Calculations on V3S3Se2Te (P3m1, No. 156) with HSE06+D3(BJ) yield a DOS within ~0.2 eV of E_F of 0.065 states/eV per atom, a spin polarization near E_F of 26.98 % and a highest spin moment of any atom of 1.296 μ_B. With MS0, we obtain for Ti2ZnN MAX phase a DOS within ~0.2 eV of E_F of 0.494 states/eV per atom. With optB88-vdW, we obtain for Hf4AgIn3 (I4/mmm, No. 139) (+3% biaxial strain in the (100) plane, other dimensions held) a DOS within ~0.2 eV of E_F of 0.824 states/eV per atom. Calculations on Ni3Pt4Cu (P4/mmm, No. 123) (at 10 GPa) with DFT (r2SCAN) yield a DOS within ~0.2 eV of E_F of 0.830 states/eV per atom, a spin polarization near E_F of -55.35 % and a highest spin moment of any atom of 0.962 μ_B. Calculations on Sn2Te3 (R-3m) (+3% biaxial strain in the (0001) plane, other dimensions held) with MS-B86bl yield a DOS within ~0.2 eV of E_F of 0.484 states/eV per atom. Calculations on Sc3O (P6322, No. 182) (+1.5% biaxial strain in the (0001) plane) with rSCAN yield a DOS within ~0.2 eV of E_F of 1.256 states/eV per atom. Calculations on Mg3Pt2Sn4 (C2/m, No. 12) with BEEF-vdW yield a DOS within ~0.2 eV of E_F of 0.440 states/eV per atom. With DFT (PBEsol), we obtain for La2Al2Pb3Ge (P3m1, No. 156) (-1.6% uniaxial strain along [11-20]) a DOS within ~0.2 eV of E_F of 0.545 states/eV per atom, an E_strain of 0.719 meV atom⁻¹ and a uniaxial normal stress (compression negative) of -0.570 GPa.